First-principles data

## Sn2SiGeO8 (Imm2, #44)
GGA-PBE results
ΔH_mix relative to SnGeO4 (I41md) and SnSiO4 (I41md): 2.824 meV/atom